Simulation summary

## monoclinic Ni2Cu5Sn4Sb4 [Cm, no. 8], (3 1 1) slab
r²SCAN results
S adsorption energy (r2SCAN): -0.81 eV